Computed values

According to PET-OMat-S (machine-learned potential), Co4 Ge4 Nb1 Zr1 in Cmmm has a transverse speed of sound in a polycrystal of 2.855 km/s and an elastic Debye temperature of 391.3 K.

According to r2SCAN, the point defect Cu(Pd) in Pd3 Se8 in R-3 (1 in 9) has a density of states within about 0.4 eV of the Fermi level of 0.532 states/eV per atom.

According to LDA, the neutral point defect Ga(i) in Al1 As1 Ga4 P4 in I-4m2 (50-atom cell, from the pure elements) (remark: doubtful: it includes the strain energy of another functional's geometry) has a defect formation energy of 3.0 eV.

According to HSE06, the neutral point defect V(Ge) (site 2 of 3) in Cu1 Ge4 Ni3 Y2 in P-4m2 (30-atom cell, from the pure elements) (remark: doubtful: it includes the strain energy of another functional's geometry) has a defect formation energy of 1.9 eV.

At the PBEsol level, Ca2HfPbO6 in P21/c shows an energy of formation of -2.6 eV/atom.

According to r2SCAN+rVV10, the point defect Mo(Sb) (5-fold site) in stibnite diantimony trisulfide in Pnma (1 in 16) has a lattice constant a of 11.44 Å, a lattice constant b of 3.817 Å, a lattice constant c of 11.20 Å, a mean distance from the doped site to its 5 nearest neighbours of 2.484 Å and a change in volume per atom of -0.880 %.

At the PBEsol level, the (010) Ge2 Sc7 Te2 surface in Imm2 (6.9 Å film) shows a work function of 4.0 eV.

At the r2SCAN level, the point defect Li(Cu) (site 1 of 2) in Bi1 Cu2 La3 O8 in P4mm (1 in 4) shows a net spin moment of the cell of 0.000 μB, a largest spin moment on one atom of 0.000 μB and a spin polarisation near the Fermi level of -0.97 %.